[ωB97M-V/SMD//B3LYP-D4] fifth transition state in the aqueous cleavage of the Si-N bond of Si(NHSiH3)F2-NHSiH3 (a cluster model of silicon nitride) by water (helped by H3PO4), 3 further explicit waters, etchant at 1 mol/L, associative path; at this point: H transfer: bond order (Wiberg) of the Si–N linkage to the departing fragment = 0.46, IAO partial charge of the central Si = 1.87 e, IAO charge on the leaving N = -0.92 e